| compound | space group | system | functional | E_vac − E_VBM [eV] |
|---|---|---|---|---|
| Na2Cd3SnO6 | Fddd | (103) surface | r2SCAN meta-GGA | 5.07 |
| (001) monoclinic ordered Sr₀.₅Ca₀.₅In₂SbAs surface | P2₁/m, #11 | - | r²SCAN+rVV10 | 4.68 |